Calculated properties

With r2SCAN, we obtain for the NbOI2-type NbOCl2 monolayer (at +2% strain along the halogen-bridged axis with the other axis held, relaxed from a polar start) (remark: not checked against measurements) a 2D stress along the metal-oxygen chain axis (positive if tensile) of 0.12 N/m and a 2D stress along the halogen-bridged axis (positive if tensile) of 1.42 N/m.